Simulation summary

Task: estimate the RPBE result for migration of the complex of substitutional Ag and a vacancy on Ni sites along the Σ3 (111) symmetric tilt grain boundary about [1-10] in CsCl-structured NiAl (remark: not checked against measurements).
Answer: energy of the defect at the boundary minus that of the same defect in bulk NiAl -0.86 eV